Calculated properties

Task: estimate the r2SCAN+U result for Sr$_{2}$MnMoO$_{6}$ in P2$_{1}$/c (remark: without LO-TO splitting).
Answer: highest Γ-point phonon frequency 764 cm-1

Task: estimate the r2SCAN+rVV10 result for copper(I) azide (CuN$_{3}$) in I4$_{1}$/amd (remark: has imaginary modes; without LO-TO splitting).
Answer: highest Γ-point phonon frequency 2138 cm-1

Task: estimate the r²SCAN result for barium metatantalate (BaTa$_{2}$O$_{6}$) in P4/mmm (remark: has imaginary modes; without LO-TO splitting).
Answer: highest Γ-point phonon frequency 888 cm-1

Q: What does r²SCAN give for NiAs-type CoSe in P63/mmc (remark: without LO-TO splitting)?
A: The highest Γ-point phonon frequency is 217 cm-1.

Task: estimate the r²SCAN result for CuV(PO$_{4}$)$_{2}$ in P2$_{1}$/m (remark: without LO-TO splitting).
Answer: highest Γ-point phonon frequency 1211 cm-1

Q: What does r2SCAN+U+rVV10 give for Fe$_{3}$Sb$_{2}$O$_{4}$Br$_{4}$ in Cmce (remark: has imaginary modes; without LO-TO splitting)?
A: The highest Γ-point phonon frequency is 746 cm-1.

Task: estimate the r²SCAN result for HZO (HfZrO$_{4}$) in I4$_{1}$md (remark: without LO-TO splitting).
Answer: highest Γ-point phonon frequency 724 cm-1

Task: estimate the r2SCAN+rVV10 result for Th3P4-type La$_{3}$Te$_{4}$ (remark: without LO-TO splitting).
Answer: highest Γ-point phonon frequency 128 cm-1

Task: estimate the r²SCAN result for ThRb2F6 in P-62m (remark: without LO-TO splitting).
Answer: highest Γ-point phonon frequency 442 cm-1

Q: What does r²SCAN give for Ta$_{6}$Zn$_{7}$ in R$\bar{3}$m (remark: without LO-TO splitting)?
A: The highest Γ-point phonon frequency is 307 cm-1.

Q: What does r²SCAN give for TlAlO$_{2}$ in Fd$\bar{3}$m (remark: has imaginary modes; without LO-TO splitting)?
A: The highest Γ-point phonon frequency is 964 cm-1.

Q: What does r²SCAN give for Ho(CH$_{3}$ON)$_{2}$(HCO$_{2}$)$_{3}$ in C2 (remark: without LO-TO splitting)?
A: The highest Γ-point phonon frequency is 3549 cm-1.

Task: estimate the r²SCAN result for LaPdF$_{6}$ in P$\bar{1}$ (remark: without LO-TO splitting).
Answer: highest Γ-point phonon frequency 552 cm-1

Task: estimate the r²SCAN result for CsHS2O7 in P-1 (remark: without LO-TO splitting).
Answer: highest Γ-point phonon frequency 2805 cm-1

Task: estimate the r2SCAN+rVV10 result for Ba$_{3}$CaS$_{4}$ in Cmmm (remark: without LO-TO splitting).
Answer: highest Γ-point phonon frequency 257 cm-1

Task: estimate the r2SCAN+rVV10 result for CuOsCl$_{6}$ in C2/m (remark: without LO-TO splitting).
Answer: highest Γ-point phonon frequency 364 cm-1

Q: What does r²SCAN give for stillwellite-type LaSiBO$_{5}$ in P3$_{1}$ (remark: without LO-TO splitting)?
A: The highest Γ-point phonon frequency is 1142 cm-1.

Q: What does r2SCAN+rVV10 give for Ba$_{3}$Ta$_{2}$S$_{8}$ in P2/m (remark: has imaginary modes; without LO-TO splitting)?
A: The highest Γ-point phonon frequency is 440 cm-1.

Q: What does r²SCAN give for Li2TaNbO6 in P4mm (remark: without LO-TO splitting)?
A: The highest Γ-point phonon frequency is 915 cm-1.

Q: What does r²SCAN give for AgB$_{2}$S$_{4}$O$_{16}$ in P$\bar{1}$ (remark: without LO-TO splitting)?
A: The highest Γ-point phonon frequency is 1375 cm-1.

Q: What does r2SCAN+U give for CsVO(PO4) in P212121 (remark: without LO-TO splitting)?
A: The highest Γ-point phonon frequency is 1165 cm-1.

Task: estimate the r²SCAN result for Zn$_{2}$NBr in Pna2$_{1}$ (remark: without LO-TO splitting).
Answer: highest Γ-point phonon frequency 719 cm-1

Task: estimate the r²SCAN result for tetragonal double perovskite Sr$_{2}$GaSbO$_{6}$ (remark: without LO-TO splitting).
Answer: highest Γ-point phonon frequency 784 cm-1

Q: What does r2SCAN+rVV10 give for Ga2AlSb3 in I-4m2 (remark: without LO-TO splitting)?
A: The highest Γ-point phonon frequency is 336 cm-1.